| Crystal | Space group | System | Method | VBM depth below vacuum [eV] |
|---|---|---|---|---|
| ZrTeS4 | C2/m | two-dimensional structure, 5-layer stack | r2SCAN+D3(BJ) | 5.98 |